- NiPtPb2 in P-3m1: WC electronic DOS in a window of about ±0.2 eV centered on the Fermi energy 0.499 states/eV per atom, mean Fermi speed 7.691 10⁵ m/s
- trigonal TiZr$_{3}$SSe$_{7}$ in P3m1, no. 156, +0.5% biaxial strain in the (0001) plane: r2SCAN+D3(BJ) strain energy per atom 0.531 meV atom⁻¹, half-trace of the in-plane stress tensor (compression negative) 0.704 GPa
- rhombohedral Zn₂KBO₃Cl₂ in R32, rhombohedral, biaxial ε_∥ = +1.5%, (0001) plane: DFT-PBEsol strain energy per atom 3.109 meV atom⁻¹, half-trace of the in-plane stress tensor (compression negative) 1.643 GPa
- orthorhombic W$_{3}$Rh$_{5}$ in Amm2, no. 38, at 3 GPa: optB88-vdW electronic DOS in a window of about ±0.2 eV centered on the Fermi energy 0.790 states/eV per atom
- YScZnNi in F-43m: DFT-PBEsol C$_{44}$ 16.84 GPa, polarization-averaged intraband plasma energy 4.032 eV, ρ × λ (directional average) 13.76 10⁻¹⁶ Ω m², ν (Hill average) 0.382, isotropic aggregate V$_{P}$ 4.512 km/s, polycrystalline transverse sound velocity 1.973 km/s
- Ba2Sr2Bi2O in I4/mmm: DFT (LDA) (remark: doubtful: it includes the strain energy of another functional's geometry) enthalpy of mixing ΔH$_{mix}$ from the I4/mmm end members Ba$_{4}$Bi$_{2}$O and Sr$_{4}$Bi$_{2}$O 84.45 meV atom⁻¹
- tetragonal LiCdPTe$_{4}$ in I$\bar{4}$, no. 82: DFT (r2SCAN) (remark: without LO-TO splitting) top zone-centre optical mode 353 cm^-1
- Ba2PbSnSe3S in Pm: DFT-PBEsol average Pb-site bond length (6 nearest neighbors) 3.084 angstrom
- Nb3Se2 in I4/mmm: r2SCAN+rVV10 (remark: without LO-TO splitting) top zone-centre optical mode 290 cm^-1
- cubic NiIn$_{2}$ in Fm$\bar{3}$m, no. 225: DFT-PBEsol (remark: without LO-TO splitting) top zone-centre optical mode 182 cm^-1
- tetragonal Ti$_{2}$NbRh$_{3}$ in P4/mmm, no. 123: hybrid DFT (HSE06) atomic volume 14.9 A^3/atom
- tetragonal Ca$_{4}$BiTe$_{2}$Br in I4/mmm, no. 139, at 0.5 GPa: PBEsol0 minimum optical phonon frequency ω$_{min}$ at the Γ point (imaginary modes negative) 51.44 cm^-1
- Zr2TiS3H3Br3 in Cm: r2SCAN+D3(BJ) average electron effective mass 1.42 m0
- monoclinic GaAl$_{4}$P$_{2}$N$_{3}$ in C2, no. 5: hybrid DFT (HSE06) calculated band gap 2.25 eV
- cubic Fe$_{2}$AlSi in Fm$\bar{3}$m, no. 225: DFT-PBEsol atomic volume 10.7 A^3/atom
- cubic CoAl$_{7}$ in Fm$\bar{3}$m, no. 225: SOGGA (remark: without LO-TO splitting) top zone-centre optical mode 407 cm^-1